YNiAl4 in No. 63 by r²SCAN → total magnetic moment per atom 0.00 μB/atom
Cu2MnVS4 in P-42m by r²SCAN → total magnetic moment per atom 0.00 μB/atom